First-principles data

When cubic RuSi (Pm-3m, #221) (under (110)[1-10] shear, all other stress components relaxed) is calculated with DFT (r2SCAN), the modulus of rigidity at low strain is 198 GPa.